Simulation summary

SevenNet-l3i5 (machine-learned potential) gives ordered Hf₀.₅Zr₀.₅Si (No. 123) (remark: without LO-TO splitting) a highest zone-center phonon of 373 cm⁻¹. MACE-MPA-0 (machine-learned potential) predicts that Ag2P2S7 (C2/m) (remark: without LO-TO splitting) has a highest zone-center phonon of 436 cm⁻¹. PET-OMAD-S (machine-learned potential) gives In₃LiRh₂Y₃ (No. 189) (remark: without LO-TO splitting) a highest zone-center phonon of 439 cm⁻¹. hybrid DFT (HSE06) predicts that TiSc₄AsTe₂ (No. 10) (remark: not the ground state; without LO-TO splitting) has a highest zone-center phonon of 262 cm⁻¹. DFT-PBEsol predicts that MoReIrGe (F-43m) (remark: without LO-TO splitting) has a highest zone-center phonon of 213 cm⁻¹. PET-OMat-S (machine-learned potential) gives Pd₂IrLa₃Mg₃ (No. 189) (remark: without LO-TO splitting) a highest zone-center phonon of 268 cm⁻¹. PET-OMat-S (machine-learned potential) predicts that Zn₂KCsP₂ (No. 164) (remark: without LO-TO splitting) has a highest zone-center phonon of 297 cm⁻¹. PET-OMat-S (machine-learned potential) predicts that Co4PdAl5 (P4/mmm) (remark: without LO-TO splitting) has a highest zone-center phonon of 389 cm⁻¹. PET-MAD-S 1.6 (machine-learned potential) predicts that Y₃O₄At (No. 123) (remark: without LO-TO splitting) has a highest zone-center phonon of 563 cm⁻¹. DFT-PBEsol predicts that In2Al3PAs4 (Imm2) (+3% biaxial strain in the (001) plane, other dimensions held) (remark: without LO-TO splitting) has a highest zone-center phonon of 365 cm⁻¹. rVV10 gives SrSb4O6Br2 (I4/mmm) (remark: without LO-TO splitting) a highest zone-center phonon of 472 cm⁻¹. PET-OMat-S (machine-learned potential) gives Au3Ge (Pm-3m) (remark: without LO-TO splitting) a highest zone-center phonon of 127 cm⁻¹. DFT-PBEsol gives Zr3Pt4As4 (I-42m) (remark: without LO-TO splitting) a highest zone-center phonon of 250 cm⁻¹. PET-OMat-S (machine-learned potential) gives CoFe₄Se₈ (No. 12) (remark: without LO-TO splitting) a highest zone-center phonon of 294 cm⁻¹. DFT-PBEsol gives Ga₃Co₄W (No. 123) (remark: without LO-TO splitting) a highest zone-center phonon of 273 cm⁻¹. AM05 gives NbMo (Pm-3m) (-3% uniaxial strain along [110]) (remark: without LO-TO splitting) a highest zone-center phonon of 268 cm⁻¹. SevenNet-l3i5 (machine-learned potential) gives Mg₆S₂SeTe₃ (No. 156) (remark: without LO-TO splitting) a highest zone-center phonon of 347 cm⁻¹. SevenNet-l3i5 (machine-learned potential) predicts that SrScIr2Ga2 (P-3m1) (remark: without LO-TO splitting) has a highest zone-center phonon of 191 cm⁻¹. SevenNet-l3i5 (machine-learned potential) gives Pd7Ge3Si (P-6m2) (remark: without LO-TO splitting) a highest zone-center phonon of 298 cm⁻¹. hybrid DFT (HSE06) gives CoZn (Pmmn) (remark: doubtful: it relaxed to a cell whose proportions differ from the given one's by over 8%; without LO-TO splitting) a highest zone-center phonon of 237 cm⁻¹. hybrid DFT (HSE06) gives CuCo₂Ti₃ (No. 123) (remark: without LO-TO splitting) a highest zone-center phonon of 259 cm⁻¹. MACE-MPA-0 (machine-learned potential) gives ordered Cd₀.₁₂₅Zn₀.₈₇₅Se (No. 156) (remark: without LO-TO splitting) a highest zone-center phonon of 226 cm⁻¹. CHGNet 0.3.0 (machine-learned potential) gives Pt₂YGe₂ (No. 129) (at 6 GPa) (remark: without LO-TO splitting) a highest zone-center phonon of 233 cm⁻¹. DFT-PBEsol gives Ni₅Fe₂Mo (No. 139) (remark: doubtful; without LO-TO splitting) a highest zone-center phonon of 294 cm⁻¹.